First-principles data

initially bare Ta(110), after adsorbing 1.1 O per nm², 0.92 nm² cell; r2SCAN+rVV10; mean Bader charge (added O bonded to 3 Ta): -1.27 e; mean O-Ta bond length (added O bonded to 3 Ta): 2.045 Å
wurtzite gallium mononitride, indium–cadmium defect pair (In_Ga–Cd_Ga), charge 0, spin 1/2, about Cs symmetry, nucleus: In with 4 N at 2.10 to 2.11 Å, part of the defect, 5.15 Å from the atom with the most spin; r2SCAN on HSE06 geometries; quadrupole coupling eQVzz/h of ¹¹⁵In: 45.9 MHz; net spin on the atom (in its Voronoi cell): 0.002 electrons
process H2O2 + Si(OH)3(OGe(OH)3) → Si(OH)3(OOH) + Ge(OH)4 in the aqueous phase, undissociated species, c = 1 mol/L, pure H2O as implicit solvent only; DLPNO-CCSD(T)/CBS//B3LYP-D4 plus ωB97M-V/SMD solvation (remark: checked against only a few measurements); Gibbs energy of reaction at 25 °C: 18.5 kJ/mol
substitutional Sn on an Zn site near the amorphous Al2O3/amorphous InGaZn4O7 interface, 7.0 Å into the amorphous InGaZn4O7 from interface 2, at a site bonded to 4 O, Fermi level at the VBM of amorphous InGaZn4O7, against grey Sn and hcp Zn; r2SCAN (remark: one site in one model; not checked against measurements); formation energy (charge +2): -2.48 eV
corundum-type gallium sesquioxide, tungsten-on-gallium substitution, direction-averaged, q = +3, n_def = 1e20 cm⁻³, carrier-phonon scattering not included; PBEsol (partly with r2SCAN force constants) + T-matrix and Boltzmann transport (remark: the same calculation in r2SCAN missed its lab check on dopants that give free carriers); lattice thermal conductivity at 300 K (with only the defect's mass change): 13.2 W/(m K)
atomic chlorine adsorbed as a layer on Rh(100), slab area 1.16 × 10⁻¹⁴ cm² per cell; optB88-vdW//rev-vdW-DF2; mean formation energy per adsorbate (10.3 per nm², against Cl2(g)): -1.77 eV; mean formation energy per adsorbate (13.8 per nm², against Cl2(g)): -1.08 eV
amorphous gallium zinc oxide with an atomic Ga:Zn ratio of 1:1, O atom (neighbours Ga at 1.82 Å (which has 3 O), Ga at 1.89 Å (4 O), Zn at 1.93 Å (3 O); 2.92 Å from the defect) at an O vacancy (charge +2; the missing O was bonded to 2 Ga and 2 Zn; nearest metals Ga at 2.5 Å, Zn at 2.6 Å, Zn at 3.0 Å, Ga at 3.1 Å and Zn at 3.1 Å), broadened by 1 eV, energy scale aligned to the experimental peak of ZnO; r2SCAN with half a core hole (remark: not checked against measurements; a learned potential made the glass); peak cross-section of the O K-edge absorption (1st of 2 peaks): 1.19 Mb; peak cross-section of the O K-edge absorption (2nd of 2 peaks): 0.97 Mb
a single In adatom on Au(111); r2SCAN+rVV10; distance to the nearest Au atom (at the easiest hop's saddle): 2.78 Å; height above the clean surface's outermost atom (at the easiest hop's saddle): 2.31 Å; Bader charge (at the easiest hop's saddle): 0.59 e; magnitude of its Hirshfeld spin moment (at the easiest hop's saddle): 0.00 μB